Computed values

Zn2HgBeS4 in R3m, No. 160 / PBEsol / CBM effective mass: 0.16 m_e
LiSr2AuO4 in P4/mmm / HSE06 / CBM effective mass: 0.94 m_e
Mg6GeO8 in Fm-3m, No. 225 / BLYP / CBM effective mass: 0.38 m_e
Zn4Li10O9 in P42/nmc, No. 137, (001) biaxial strain, ε∥ = +1.5%, ε⊥ = 0 / r²SCAN / CBM effective mass: 0.51 m_e
MgC2 in P42/mnm, -0.75% biaxial strain in the (110) plane / rSCAN / CBM effective mass: 0.42 m_e
Pb2HfSnO6 in P4/mmm / rSCAN / CBM effective mass: 0.30 m_e
TlNa2PSe4 in I-42m, No. 121, same cell size and shape as Na2TlPS4 / HSE06 / CBM effective mass: 1.29 m_e
Ta2BaSe2S4 in Cm, No. 8, pressure: 0.5 GPa / PBEsol (remark: doubtful) / CBM effective mass: 1.10 m_e
Ba2SrHf3O9 in P4/mmm / PBEsol / CBM effective mass: 0.46 m_e
C12H10Br2CdN2O4 in P-1 / rVV10 / CBM effective mass: 5.21 m_e
Mg2SnZnO4 in P2/m, at 8 GPa / HSE06 / CBM effective mass: 0.40 m_e
AuCs3Ge4 in Pmmn, No. 59, -1.5% [010] uniaxial strain, lateral dimensions fixed / LDA / CBM effective mass: 0.73 m_e
ZnSc4As4S in R3m, -0.5% uniaxial strain along [11-20] / PBEsol (remark: doubtful) / CBM effective mass: 3.13 m_e
SnZrCa2S6 in P21/c, No. 14 / PBEsol / CBM effective mass: 0.49 m_e
CuRbF6 in R-3m, No. 166 / HSE06 (remark: doubtful) / CBM effective mass: 3.33 m_e
MoBa3O6 in C2/m, No. 12 / r²SCAN / CBM effective mass: 0.88 m_e
AuCuCs2Cl2Br4 in I4/mmm, No. 139, -2% strain applied along the [100] axis / r²SCAN / CBM effective mass: 0.26 m_e
Y2MgSiN4 in I-42m, No. 121 / PBEsol / CBM effective mass: 0.30 m_e
C6H10N4O in P-1, No. 2 / rVV10 / CBM effective mass: 2.62 m_e
carbon dioxide in P42/mnm, No. 136, pressure: 2 GPa / LDA / CBM effective mass: 0.80 m_e
wurtzite-derived zinc silicon nitride, under +1.5% shear between [001] and [100] / mBJ / CBM effective mass: 0.37 m_e
PbGe7SeTe7 in Cm, No. 8 / r²SCAN / CBM effective mass: 0.29 m_e
ZnHg2PbTe4 in I-4, No. 82 / HSE06 (remark: doubtful) / CBM effective mass: 0.35 m_e
Mg4ZnSeTe4 in Imm2, No. 44 / PBEsol / CBM effective mass: 0.16 m_e